DFT results

tetragonal ordered Rb0.5K0.5HCl2 (space group I422)
functional: PBEsol+D3(BJ)
average volume per atom: 22.5 A^3/atom

orthorhombic HgAs2 (mercury arsenide) (space group Pna21)
functional: DFT-r2SCAN
CBM effective mass: 0.16 m_0

rhombohedral ordered Cd0.25Mg0.75Se0.75Te0.25 (space group R3m)
functional: DFT-HSE06
formation energy from the elements: -1.16 eV per atom

orthorhombic intermetallic TiNiAl2 (space group Cmcm), with the lattice vectors of ScNiAl2
functional: N12
density of states within about 0.2 eV of the Fermi energy: 0.733 states/eV per atom

tetragonal intermetallic RuPt2Au (space group P4/mmm)
functional: DFT-HSE06
calculated energy gap: 0.00 eV

tetragonal intermetallic Ti4Mn (space group I4/m)
functional: DFT-r2SCAN
formation energy from the elements: -0.06 eV per atom

rhombohedral BaCdS2O8 (space group R-3), with the lattice vectors of BaMgS2O8
functional: r2SCAN+D4
min. optical phonon freq. at Γ (imag. as negative): 101.6 1/cm
mean electronic dielectric constant ε∞: 2.904
n∞ (orientational average): 1.704
ne − no: -0.020

tetragonal BaNbCuAs2 (barium niobium copper arsenide) (space group I-4m2)
functional: MACE-MPA-0 (machine-learned potential)
elastic stiffness constant C44: 34.23 GPa
Voigt-Reuss-Hill Poisson ratio ν_VRH: 0.295
polycrystalline longitudinal elastic wave velocity vl: 4.267 km s⁻¹
aggregate shear-wave velocity VS: 2.302 km s⁻¹
Debye characteristic temperature from elastic data: 269.6 K

tetragonal Ba4Hf3O10 (barium hafnium oxide) (space group I4/mmm)
functional: r2SCAN+D3(BJ)-ATM+SOC
average volume per atom: 15.4 A^3/atom

half-Heusler ScAuSn (space group F-43m), -2% uniaxial strain along [001]
functional: DFT-r2SCAN
energy relative to the unstrained structure: 2.966 meV atom⁻¹
uniaxial normal stress (compression negative): -2.106 GPa

triclinic AuPSe4 (space group P-1)
functional: r2SCAN+rVV10+SOC
average volume per atom: 28.6 A^3/atom

VOsPt2 (space group P4/mmm)
functional: optB88-vdW
density of states within about 0.2 eV of the Fermi energy: 0.899 states/eV per atom
Fermi-surface average of vF: 3.578 10⁵ m/s
spin polarization near the Fermi level: 32.33 %
maximum local spin moment: 0.422 Bohr magnetons